DFT results

Al4GeS7 (No. 31) was studied in DFT-r2SCAN (remark: without LO-TO splitting), where its top zone-centre optical mode equals 550 cm-1. Within DFT-r2SCAN, FeZrSbO6 (No. 149) (remark: without LO-TO splitting) is found to have a top zone-centre optical mode of 737 cm-1. Within r2SCANh, BaSnSi3O9 (No. 188) (remark: without LO-TO splitting) is found to have a top zone-centre optical mode of 1140 cm-1. K2Zn6O7 (No. 136) was studied in r2SCANh (remark: without LO-TO splitting), where its top zone-centre optical mode equals 756 cm-1.